Formula; System; Theory; Remark; TS bond length of the new H-C bond [Å]; TS bond length of the new Zn-O bond [Å]; TS bond length of the scissile O-H bond [Å]; TS bond length of the scissile Zn-C bond [Å]; Lower limit of the transition-state imaginary vibrational frequency [cm-1]
wurtzite-type ZnO(0001) with a hydroxyl coverage of 5.6 bridging OH per nm²; "reaction O-H* + O-ZnMe* → (O)2Zn* + CH4 (later ligand exchange; following O-H* + ZnMe2 → O-ZnMe* + CH4; the grafted Zn is bonded to one O and one OH of the surface), 1.08 nm² surface cell"; r2SCAN+rVV10; the polar slab has an unscreened field; 1.31; 2.40; 1.37; 2.19; 1079